First-principles data

formula  system  functional  remark  infrared intensity (per cell, field normal to the surface) [km/mol]
(101) surface of α-cristobalite SiO2 with 4.9 Q³ silanols/nm²  band of the Si-O stretch of OH bonded to Si (mixed with the motion of the slab's own bonds; one mode per cell) at the reacting site before the step O-HfCl3* + H → O-HfCl2* + HCl (earlier: HfCl4 binds at O-H and loses Cl as HCl), 1.6 nm² per periodic cell  rev-vdW-DF2  not checked against measurements  14
Si(110) covered with hydrogen except at the reacting site  band of the antisymmetric deformation of SiH3 bonded to Si (2 modes per cell) at the reacting site after the step SiH3CH3(g) → SiH3* + CH3* (at two bonded surface atoms (bare Si and bare Si)), 1.3 nm² per periodic cell  rev-vdW-DF2  not checked against measurements; the product may have lower forms  2.2
(10-10) surface of β-Si3N4 bearing 4.5 NH2 and 4.5 NH per square nanometer  band of the rock of CH3 bonded to Si (mixed with the antisymmetric Si-C stretch of CH3 bonded to Si; motion of the slab's own bonds; the 3rd highest in wavenumber of 3 such; 2 modes per cell) at the reacting site after the step N-H* + SiMe3(NMe2) → N-SiMe3* + HNMe2, 1.3 nm² per periodic cell  HSE06-D3(BJ)  not checked against measurements; the product may have lower forms; less sure, as it couples to atoms that were held  1.1
(001) facet of monoclinic HfO2 hydroxylated to 7.6 bridging OH sites per nm²  band of the antisymmetric Mo-O stretch of O bonded to two Hf and Mo (mixed with the symmetric Hf-O stretch of O bonded to two Hf and Mo; the lower in wavenumber of 2 such; one mode per cell) at the reacting site after the step O-H* + O-MoO2Cl* → (O)2MoO2* + HCl (earlier: MoO2Cl2 binds at O-H and loses Cl as HCl), 1.1 nm² per periodic cell  DFT (PBEsol)  not checked against measurements; the product may have lower forms; less sure, as it couples to atoms that were held  7.3
clean Ru(0001)  band of the in-plane vibration of H bonded to three Ru (the lower in wavenumber of 2 such; one mode per cell) at the reacting site after the step NMe2* → MeN=CH2* + H* (earlier: NMe2 is adsorbed alone), 1.0 nm² per periodic cell  DFT (PBEsol)  not checked against measurements; the product may have lower forms  0.1
bare Mo(110)  band of the up-and-down vibration of H bonded to three Mo (mixed with the in-plane vibration of H bonded to three Mo; one mode per cell) at the reacting site before the step Cl* + H* → HCl (earlier: HCl dissociates at a bond to H), 1.1 nm² cell  rev-vdW-DF2  not checked against measurements  0.3
bare Ir(111)  band of the rock of CH3 bonded to Si (mixed with the antisymmetric Si-C stretch of CH3 bonded to Si; the 2nd highest in wavenumber of 3 such; 2 modes per cell) at the reacting site before the step Cl* + SiMe3* → SiMe3Cl (earlier: SiMe3Cl dissociates at its bond to Cl), 1.0 nm² cell  rev-vdW-DF2  not checked against measurements  0.0
clean Rh(111)  band of the bend of CH bonded to two C and Ru (the 6th highest in wavenumber of 6 such; 3 modes per cell) at the reacting site after the step RuCp2 → Ru(C5H5)* + C5H5*, 1.0 nm² per periodic cell  DFT (PBEsol)  not checked against measurements; the product may have lower forms  0.1